Measurements on Al3Zr3C5 (P63/mmc) find a band gap of 0 eV (metallic, no gap). We ran rSCAN on Al3Zr3C5 in No. 194 and found that its calculated VBM–CBM gap is 0.00 eV.

We ran LDA on ZrCaSb2 in No. 166 and found that its cell volume per atom is 26.2 Å^3/atom.

When Ba3Si6N4O9 in No. 143 ((0001)-plane biaxial strain: +3%) is calculated with SevenNet-l3i5 (machine-learned potential), the ΔE vs. the undeformed cell is 15.96 meV per atom and the average of the two in-plane principal stresses (tension taken as positive) is 5.772 GPa.

We ran GGA-PBE on TaBiBa2O6 in No. 25 (+2% strain applied along the [001] axis) (remark: doubtful) and found that its hole effective mass (harmonic mean over directions) is 1.129 m_0.

When TaNbC2 in P-6m2 is calculated with PET-OMat-S (machine-learned potential), the heat of formation is -0.19 eV/atom.

We ran TPSS on SnZrPb2O6 in No. 107 (remark: doubtful: it includes the strain energy of another functional's geometry) and found that its heat of formation is -2.06 eV/atom.

We ran CHGNet 0.3.0 (machine-learned potential) on NbBiLi2O6 in No. 146 (remark: without LO-TO splitting) and found that its highest optical phonon frequency at Γ is 733 cm^-1.

We ran GGA-PBE on BaZrCo2Zn8 in P-6m2 (spins ferromagnetic) and found that its cell volume per atom is 16.8 Å^3/atom.

When elemental phosphorus in No. 64 is calculated with PBE+D3, the electronic density of states near the Fermi level (within about 0.4 eV) is 0.044 states/eV per atom.

We ran LDA on GaBN2 in P-6m2 and found that its bulk modulus B is 102 GPa.

When CoIr in No. 166 ((0001)-plane biaxial strain: -0.75%) is calculated with GGA-PBE (remark: not the ground state), the lattice parameter along the a axis is 2.644 angstrom, the c lattice constant is 12.66 angstrom, the density is 16.32 g/cm^3, the mean nearest-neighbour distance is 2.605 angstrom, the min. Co–1NN distance is 2.605 angstrom and the longest Co–neighbour distance in the first coordination sphere is 2.644 angstrom.

We ran LDA on ordered Ba0.5Sr0.5TiO3 in No. 123 and found that its lattice parameter along the a axis is 5.529 angstrom, its c lattice constant is 3.903 angstrom, its density is 5.798 g/cm^3, its mean nearest-neighbour distance is 2.113 angstrom, its min. Sr–1NN distance is 2.739 angstrom and its longest Sr–neighbour distance in the first coordination sphere is 2.765 angstrom.

When a nanosheet of bismuth tellurium iodide is calculated with HSE06@PBE, the calculated smallest valence-to-conduction band gap at the same k-point is 2.414 eV.

When a sheet of PtZrSSe3 (+1.5% biaxial strain in its plane) is calculated with HSE06@PBE, the calculated smallest valence-to-conduction band gap at the same k-point is 1.746 eV.

We ran LDA on O1-NiO2 in P-3m1 (-1.5% biaxial strain in the (0001) plane) and found that its lowest zone-center optical phonon frequency (negative if imaginary) is 516.3 cm^-1.

Measurements on Al2S3 (α, P61) find a band gap of 4.1 eV (300 K). When dialuminum trisulfide in No. 167 is calculated with PBE+D3, the calculated smallest valence-to-conduction band gap at the same k-point is 2.772 eV.

We ran GGA-PBEsol on NiCoHfSi2 in No. 119 (shear strain of +0.75% between the [100] and [001] directions) and found that its mean nearest-neighbour distance is 2.352 angstrom, its min. Hf–1NN distance is 2.842 angstrom and its longest Hf–neighbour distance in the first coordination sphere is 3.046 angstrom.

We ran RPBE on Pb2Ru3La in No. 191 and found that its electronic density of states near the Fermi level (within about 0.2 eV) is 1.169 states/eV per atom, its spin polarisation in the vicinity of the Fermi level is -23.97 % and its largest local spin magnetic moment μ_spin is 0.417 Bohr magnetons.

We ran GW (G₀W₀@PBE) on alpha-caesium tin iodide in No. 221 and found that its calculated VBM–CBM gap is 0.82 eV.

We ran r²SCAN on ordered W0.25Mo0.75O2 in No. 10 and found that its heat of formation is -2.07 eV/atom.

We ran r²SCAN on ordered In1.5Al0.5NAs in No. 35 and found that its cell volume per atom is 19.7 Å^3/atom.

When SnCuLu in No. 186 is calculated with MS2 (remark: doubtful: it includes the strain energy of another functional's geometry), the heat of formation is -0.62 eV/atom.

When AgIn2Sn in R3m is calculated with SevenNet-l3i5 (machine-learned potential), the heat of formation is 0.05 eV/atom.

When Hf2SrPbO6 in No. 187 is calculated with HSE06, the calculated VBM–CBM gap is 3.92 eV.

When ZnSnO3 in R32 is calculated with SevenNet-l3i5 (machine-learned potential), the cell volume per atom is 11.9 Å^3/atom.

We ran GGA-PBEsol on AuAgTe in No. 63 (-4.5% strain applied along the [001] axis) (remark: without LO-TO splitting) and found that its highest optical phonon frequency at Γ is 189 cm^-1.

When AlAuSe2 in No. 31 (+1.2% strain applied along the [100] axis) is calculated with LDA, the electron band mass is 0.27 m_0.

When CoTi in No. 221 ((001)-plane biaxial strain: +0.75%) is calculated with GGA-PBEsol, the density is 6.962 g/cm^3, the mean nearest-neighbour distance is 2.548 angstrom, the min. Co–1NN distance is 2.548 angstrom, the longest Co–neighbour distance in the first coordination sphere is 2.548 angstrom and the (001) out-of-plane strain is -0.929 %.

Experiment gives LiTaO3 (R3c) a band gap of 4.7 eV. When lithium metatantalate in No. 63 is calculated with SCAN, the calculated VBM–CBM gap is 4.16 eV.

When L12 GaFe3 is calculated with r²SCAN, the lowest zone-center optical phonon frequency (negative if imaginary) is 201.6 cm^-1.

When VTiNb2Se8 in No. 12 is calculated with GGA-PBEsol (remark: doubtful), the largest local spin magnetic moment μ_spin is 1.372 Bohr magnetons.

We ran GGA-PBEsol on CoCu3Al5 in P2/m (at 6 GPa) and found that its total magnetic moment per atom is 0.01 Bohr magnetons per atom.